We ran N12 on BaPdTe (space group I4$_{1}$md, #109) and found that its electron effective mass is 0.13 electron masses.
We ran PET-OMat-S (machine-learned potential) on La$_{6}$SSb$_{2}$Se$_{3}$ (space group C2, #5) (remark: without LO-TO splitting) and found that its highest zone-center phonon is 212 cm⁻¹.
When AgLu$_{3}$O$_{6}$ (space group P2/m, #10) is calculated with rMS-RPBEl, the electron effective mass is 0.94 electron masses.
We ran PET-MAD-S 1.6 (machine-learned potential) on CdLi$_{2}$S$_{3}$SeSn (space group Cm, #8) and found that its shear modulus (Hill average) is 17.70 GPa, its Young's modulus (Hill average) is 46.26 GPa, its Poisson's ratio (Hill average) is 0.307, its longitudinal speed of sound in a polycrystal is 4.136 km/s, its transverse speed of sound in a polycrystal is 2.183 km/s and its elastic Debye temperature is 253.8 K.
When HgS$_{3}$SeZn$_{3}$ (space group R3m, #160) is calculated with r²SCAN, the volume is 21.8 Å³ per atom.
When AgAl$_{2}$NaS$_{2}$Te$_{2}$ (space group C2, #5) is calculated with GGA-PBEsol, the computed band gap is 1.72 eV.
We ran PET-OMat-S (machine-learned potential) on MnFe2Ni (space group I4/mmm) and found that its lowest optical phonon at the zone centre (negative if imaginary) is 193.8 cm⁻¹.
When CoNiO$_{2}$ (space group R$\bar{3}$m, #166) is calculated with MS-PBEl, the density of states within about 0.2 eV of the Fermi level is 0.213 states/eV per atom and the mean Fermi velocity is 3.963 10⁵ m/s.